Calculated properties

beta-Ga2O3 in C2/m, Si on O's site, threefold (two tetrahedral Ga neighbors) O site, neutral, Si relaxed off the site, 1e20 defects/cm³ by PBEsol (partly with r2SCAN force constants) + T-matrix and Boltzmann transport (remark: the same calculation in r2SCAN missed its lab check) -> average phonon-defect scattering rate at 1.5 THz due to the mass difference only 0.013 ns⁻¹, average phonon-defect scattering rate at 2 THz due to the mass difference only 0.051 ns⁻¹, average phonon-defect scattering rate at 3 THz due to the mass difference only 0.33 ns⁻¹, average phonon-defect scattering rate at 4 THz due to the mass difference only 1.2 ns⁻¹, average phonon-defect scattering rate at 6 THz due to the mass difference only 14 ns⁻¹
wurtzite ZnO in P63mc, Mn on Zn's site, charge +1, 4 unpaired electrons, no free-carrier scattering, 1e20 defects/cm³ by PBEsol (partly with r2SCAN force constants) + T-matrix and Boltzmann transport (remark: the same calculation in r2SCAN missed its lab check on dopants that give free carriers; leaves out scattering by the defect's spin or reorientation; from a small supercell, whose images affect the defect strongly; sensitive to a small gap between the defect's levels) -> average phonon-defect scattering rate at 1.5 THz due to the mass difference only 0.026 ns⁻¹, average phonon-defect scattering rate at 2 THz due to the mass difference only 0.094 ns⁻¹, average phonon-defect scattering rate at 3 THz due to the mass difference only 1.3 ns⁻¹, average phonon-defect scattering rate at 4 THz due to the mass difference only 2.4 ns⁻¹
ZnTe, point defect In_Zn, defect charge +1, concentration 1e20 cm⁻³, carrier-phonon scattering not included by HSE06 (partly with r2SCAN force constants) + T-matrix and Boltzmann transport (remark: the same calculation in r2SCAN missed its lab check on dopants that give free carriers; the change in the bonds probably reaches beyond the atoms calculated) -> average phonon-defect scattering rate at 0.5 THz due to the mass difference only 0.016 ns⁻¹, average phonon-defect scattering rate at 1 THz due to the mass difference only 0.59 ns⁻¹, average phonon-defect scattering rate at 1.5 THz due to the mass difference only 11 ns⁻¹, average phonon-defect scattering rate at 2 THz due to the mass difference only 7.6 ns⁻¹
AlSb, point defect S_Sb, defect charge +1, concentration 1e20 cm⁻³, carrier-phonon scattering not included by PBEsol (partly with r2SCAN force constants) + T-matrix and Boltzmann transport (remark: the same calculation in r2SCAN missed its lab check on dopants that give free carriers) -> average phonon-defect scattering rate at 0.5 THz due to the mass difference only 0.043 ns⁻¹, average phonon-defect scattering rate at 1 THz due to the mass difference only 0.73 ns⁻¹, average phonon-defect scattering rate at 1.5 THz due to the mass difference only 6.5 ns⁻¹, average phonon-defect scattering rate at 2 THz due to the mass difference only 29 ns⁻¹, average phonon-defect scattering rate at 3 THz due to the mass difference only 95 ns⁻¹
bixbyite In2O3, point defect Bi_In, In site with C2 symmetry, charge state +2, free-carrier scattering neglected, defect concentration 1 × 10²⁰ cm⁻³ by PBEsol (partly with r2SCAN force constants) + T-matrix and Boltzmann transport (remark: the same calculation in r2SCAN missed its lab check on dopants that give free carriers) -> average phonon-defect scattering rate at 0.5 THz due to the mass difference only 0.012 ns⁻¹, average phonon-defect scattering rate at 1 THz due to the mass difference only 0.22 ns⁻¹, average phonon-defect scattering rate at 1.5 THz due to the mass difference only 1.5 ns⁻¹, average phonon-defect scattering rate at 2 THz due to the mass difference only 7.8 ns⁻¹, average phonon-defect scattering rate at 3 THz due to the mass difference only 36 ns⁻¹, average phonon-defect scattering rate at 4 THz due to the mass difference only 31 ns⁻¹
zinc-blende GeSi, point defect W_Ge, ordered approximant, net defect charge -2 e, 1×10²⁶ defects/m³, e-ph scattering omitted by PBEsol (partly with r2SCAN force constants) + T-matrix and Boltzmann transport (remark: the same calculation in r2SCAN missed its lab check on dopants that give free carriers; from a small supercell, whose images affect the defect strongly; the real, disordered material conducts heat much less well) -> average phonon-defect scattering rate at 0.5 THz due to the mass difference only 0.030 ns⁻¹, average phonon-defect scattering rate at 1 THz due to the mass difference only 0.67 ns⁻¹, average phonon-defect scattering rate at 1.5 THz due to the mass difference only 7.6 ns⁻¹, average phonon-defect scattering rate at 2 THz due to the mass difference only 110 ns⁻¹, average phonon-defect scattering rate at 3 THz due to the mass difference only 32 ns⁻¹, average phonon-defect scattering rate at 4 THz due to the mass difference only 31 ns⁻¹
α-Al2O3 in R-3c, H on O's site, charge -2, 1 unpaired electron, H relaxed off the site, like an interstitial beside a vacancy, no free-carrier scattering, 1e20 defects/cm³ by PBEsol (partly with r2SCAN force constants) + T-matrix and Boltzmann transport (remark: the same calculation in r2SCAN missed its lab check on dopants that give free carriers; leaves out scattering by the defect's spin or reorientation) -> average phonon-defect scattering rate at 2 THz due to the mass difference only 0.023 ns⁻¹, average phonon-defect scattering rate at 3 THz due to the mass difference only 0.11 ns⁻¹, average phonon-defect scattering rate at 4 THz due to the mass difference only 0.32 ns⁻¹, average phonon-defect scattering rate at 6 THz due to the mass difference only 1.4 ns⁻¹, average phonon-defect scattering rate at 8 THz due to the mass difference only 2.6 ns⁻¹, average phonon-defect scattering rate at 12 THz due to the mass difference only 14 ns⁻¹